{"compound": "ordered In0.75Ga0.25S", "space_group": "Cm", "method": "r²SCAN", "mass that the first step gives off as S [%]": 17.7}
{"compound": "NaTlGa2S4", "space_group": "P4/mcc", "method": "r2SCAN+rVV10", "mass that the first step gives off as S [%]": 3.2}